Calculated properties

Compound  Space group  System  Theory  Remark  Result
LaAg3Sb2  P-3m1  -  SevenNet-l3i5 (machine-learned potential)  -  elastic modulus C11 82.85 GPa; elastic modulus C12 58.42 GPa; elastic modulus C13 51.00 GPa; elastic modulus C33 80.44 GPa; elastic modulus C44 -2.09 GPa
USn  P4/mmm  -  PET-OMat-S (machine-learned potential)  doubtful: it relaxed to a cell whose proportions differ from the given one's by over 8%  elastic modulus C11 46.29 GPa; elastic modulus C12 59.44 GPa; elastic modulus C13 62.20 GPa; elastic modulus C33 88.34 GPa; elastic modulus C44 48.44 GPa
ordered Zn0.6Hg0.4S0.2Te0.8  R3m  at the lattice parameters of Cd3Hg2STe4  PBEsol  -  elastic modulus C11 -43.91 GPa; elastic modulus C12 106.7 GPa; elastic modulus C13 11.93 GPa; elastic modulus C33 61.54 GPa; elastic modulus C44 6.68 GPa
K2Cd  P6/mmm  -  MACE-MPA-0 (machine-learned potential)  -  elastic modulus C11 6.31 GPa; elastic modulus C12 6.68 GPa; elastic modulus C13 -0.37 GPa; elastic modulus C33 10.69 GPa; elastic modulus C44 -0.29 GPa
Ti4TaAl5  P4/mmm  -  EAM (force field)  doubtful: it relaxed to a cell whose proportions differ from the given one's by over 8%  elastic modulus C11 167.0 GPa; elastic modulus C12 38.25 GPa; elastic modulus C13 60.91 GPa; elastic modulus C33 84.52 GPa; elastic modulus C44 27.06 GPa
ordered In0.5Al0.5S  I-42d  -  PBEsol  doubtful: the cell is unstable against strain in DFT  elastic modulus C11 79.14 GPa; elastic modulus C12 50.83 GPa; elastic modulus C13 24.99 GPa; elastic modulus C33 28.74 GPa; elastic modulus C44 -22.86 GPa
FeNi2Sb  Fm-3m  -  PET-OMat-S (machine-learned potential)  not the ground state  elastic modulus C11 111.4 GPa; elastic modulus C12 123.5 GPa; elastic modulus C44 42.87 GPa
ordered Co3PdSi0.5Ge1.5  P3m1  -  PET-OMat-S (machine-learned potential)  -  elastic modulus C11 232.1 GPa; elastic modulus C12 200.5 GPa; elastic modulus C13 114.3 GPa; elastic modulus C33 154.7 GPa; elastic modulus C44 43.52 GPa
AgBGe4N4  P-43m  -  HSE06  doubtful: the cell is unstable against strain in DFT  elastic modulus C11 27.16 GPa; elastic modulus C12 26.14 GPa; elastic modulus C44 -38.95 GPa
InGa2  I4/mmm  -  r2SCAN  -  elastic modulus C11 50.02 GPa; elastic modulus C12 56.26 GPa; elastic modulus C13 50.56 GPa; elastic modulus C33 46.31 GPa; elastic modulus C44 2.86 GPa
TiRhAgSn  F-43m  -  r2SCAN  doubtful: the cell is unstable against strain in DFT  elastic modulus C11 143.0 GPa; elastic modulus C12 162.7 GPa; elastic modulus C44 46.71 GPa
MgIr2Ga2  P4/mbm  -  MACE-MPA-0 (machine-learned potential)  doubtful: the cell is unstable against strain in DFT  elastic modulus C11 66.08 GPa; elastic modulus C12 324.4 GPa; elastic modulus C13 126.0 GPa; elastic modulus C33 374.4 GPa; elastic modulus C44 64.61 GPa
BiTe  Fm-3m  -  MACE-MPA-0 (machine-learned potential)  -  elastic modulus C11 106.1 GPa; elastic modulus C12 12.13 GPa; elastic modulus C44 -0.93 GPa
ScAgSi2  P4/nmm  -  PET-OMat-S (machine-learned potential)  -  elastic modulus C11 145.4 GPa; elastic modulus C12 89.51 GPa; elastic modulus C13 53.83 GPa; elastic modulus C33 129.8 GPa; elastic modulus C44 -2.50 GPa
ZrMoSi2C4  P3m1  -  r2SCAN  doubtful: the cell is unstable against strain in DFT  elastic modulus C11 320.2 GPa; elastic modulus C12 118.0 GPa; elastic modulus C13 120.2 GPa; elastic modulus C33 362.1 GPa; elastic modulus C44 -8.36 GPa
Ga5NAs2Sb2  R3m  -  MACE-MPA-0 (machine-learned potential)  -  elastic modulus C11 40.22 GPa; elastic modulus C12 78.36 GPa; elastic modulus C13 30.86 GPa; elastic modulus C33 103.3 GPa; elastic modulus C44 18.65 GPa